Computed values

V_O near the a-Al2O3/1L-MoS2 interface, a-Al2O3 side, 2.6 Å from interface 2, site with 3 Al nearest neighbors
functional: HISS
remark: one site in one model; one charge is only metastable; the same calculation in HSE06 missed its lab check
(+1/0) charge transition level above the VBM of monolayer MoS2: 2.31 eV